Calculated properties

formula  symmetry  theory  result  experiment
Li3Rb2Cl5  Immm  r²SCAN shifted to the HSE06 gap  refractive index na at 589 nm 1.61; refractive index along the b axis at 589 nm 1.62; refractive index nc at 589 nm 1.61  -
tin sesquiselenide (Sn2Se3)  Pnma  r²SCAN+rVV10 shifted to the HSE06 gap  refractive index na at 589 nm 4.30; refractive index along the b axis at 589 nm 4.09; refractive index nc at 589 nm 4.66  -
K3Cu3Th2S7  Cmcm  r²SCAN shifted to the HSE06 gap  refractive index na at 589 nm 2.52; refractive index along the b axis at 589 nm 2.28; refractive index nc at 589 nm 2.56  -
In5CuSe8  C2  r²SCAN+rVV10 shifted to the HSE06 gap  refractive index along the b axis at 589 nm 3.02; n(589 nm) nearly ⊥ bc 3.03; principal index of refraction at λ = 589 nm with vibration direction 9° from c 3.13  -
AgZnGaS3  Cm  r²SCAN shifted to the HSE06 gap  refractive index n at 46° from [100] (λ = 589 nm) 2.55; refractive index along the b axis at 589 nm 2.57; principal index of refraction at λ = 589 nm with vibration direction 20° from c 2.58  -
BaTiRuO6  P312  r²SCAN shifted to the HSE06 gap  refractive index perpendicular to the c axis at 589 nm 1.00; refractive index nc at 589 nm 2.45  -
Mn3TiO6  P1  r²SCAN+U shifted to the HSE06 gap  index of refraction at 589 nm along a principal axis tilted 25° from b 2.64; refractive index n at 16° from [100] (λ = 589 nm) 2.82; principal index of refraction at λ = 589 nm with vibration direction 31° from c 3.11  -
NbTiCoO6  P4_2nm  r²SCAN+U shifted to the HSE06 gap  refractive index perpendicular to the c axis at 589 nm 2.54; refractive index nc at 589 nm 2.72  -
reppiaite (Mn5V2O12H4)  -  r²SCAN+U shifted to the HSE06 gap  n(589 nm, E nearly ⊥ ac) 2.12; principal index of refraction at λ = 589 nm with vibration direction 35° from c 2.15; refractive index n at 27° from [100] (λ = 589 nm) 2.16  -
C6H10N2S2  C2/c  r²SCAN+rVV10 shifted to the HSE06 gap  refractive index n at 31° from [100] (λ = 589 nm) 1.73; principal index of refraction at λ = 589 nm with vibration direction 25° from c 1.92; refractive index along the b axis at 589 nm 2.24  -
C2H6N4S  C2/c  r²SCAN+rVV10 shifted to the HSE06 gap  refractive index nc at 589 nm 1.75; refractive index along the b axis at 589 nm 1.90; refractive index n at 589 nm for polarisation normal to (100) 2.08  -
La(SeH)2Cl  P21/m  r²SCAN shifted to the HSE06 gap  principal index of refraction at λ = 589 nm with vibration direction 28° from c 2.20; refractive index n at 54° from [100] (λ = 589 nm) 2.25; refractive index along the b axis at 589 nm 2.25  -
BiAsO4  Cmcm  r²SCAN shifted to the HSE06 gap  refractive index na at 589 nm 2.08; refractive index along the b axis at 589 nm 2.09; refractive index nc at 589 nm 2.03  BiAsO4 (tetrarooseveltite, scheelite type, I41/a): refractive index = 2.2 (at 589 nm, mean index); BiAsO4 (β, I41/a): refractive index = 2.2 (at 589 nm, only one index listed)
TlRb4Cl5  I4/m  r²SCAN shifted to the HSE06 gap+SOC  refractive index perpendicular to the c axis at 589 nm 1.69; refractive index nc at 589 nm 1.71  -
AgK2ClF6  P-1  r²SCAN shifted to the HSE06 gap  principal index of refraction at λ = 589 nm with vibration direction 22° from c 1.45; refractive index n at 42° from [100] (λ = 589 nm) 1.58; index of refraction at 589 nm along a principal axis tilted 10° from b 1.73  -
SiICl2  C2/m  r²SCAN+rVV10 shifted to the HSE06 gap  principal index of refraction at λ = 589 nm with vibration direction 36° from c 1.75; refractive index along the b axis at 589 nm 1.79; refractive index n at 17° from [100] (λ = 589 nm) 1.99  -
SrAlSiH  P3m1  r²SCAN shifted to the HSE06 gap  refractive index perpendicular to the c axis at 589 nm 4.31; refractive index nc at 589 nm 3.82  -
MnFr2Te2  Ibam  r²SCAN+rVV10 shifted to the HSE06 gap  refractive index na at 589 nm 2.29; refractive index along the b axis at 589 nm 2.31; refractive index nc at 589 nm 2.46  -
C12H13N3O4  Cc  r²SCAN+rVV10 shifted to the HSE06 gap  principal index of refraction at λ = 589 nm with vibration direction 22° from c 1.66; refractive index n at 63° from [100] (λ = 589 nm) 1.80; refractive index along the b axis at 589 nm 1.94  -
OsO5P  C2/c  r²SCAN shifted to the HSE06 gap  refractive index n at 589 nm for polarisation normal to (100) 2.45; refractive index along the b axis at 589 nm 2.47; refractive index nc at 589 nm 5.54  -
HgPbCaO4  P2/m  r²SCAN shifted to the HSE06 gap  refractive index along the b axis at 589 nm 2.51; refractive index n at 29° from [100] (λ = 589 nm) 2.51; principal index of refraction at λ = 589 nm with vibration direction 29° from c 2.68  -
V3WP6O24  P1  r²SCAN+U shifted to the HSE06 gap  principal index of refraction at λ = 589 nm with vibration direction 36° from c 1.96; refractive index n at 50° from [100] (λ = 589 nm) 1.99; index of refraction at 589 nm along a principal axis tilted 37° from b 2.01  -
C6H12Cl6N8O2P6  P-1  r²SCAN+rVV10 shifted to the HSE06 gap  refractive index n at 52° from [100] (λ = 589 nm) 1.72; principal index of refraction at λ = 589 nm with vibration direction 12° from c 1.74; index of refraction at 589 nm along a principal axis tilted 29° from b 1.75  -
AuPdAg2Br6  P1  r²SCAN+rVV10 shifted to the HSE06 gap  refractive index n at 46° from [100] (λ = 589 nm) 2.62; index of refraction at 589 nm along a principal axis tilted 35° from b 2.71; principal index of refraction at λ = 589 nm with vibration direction 49° from c 3.73  -